At the r2SCAN+rVV10 level, SbS2 (space group C2/m) (remark: without LO-TO splitting) shows a highest Γ-point phonon frequency of 479 cm-1. At the HSE level, MgSeO3 (space group Pnma) shows a calculated minimum direct band gap of 5.92 eV.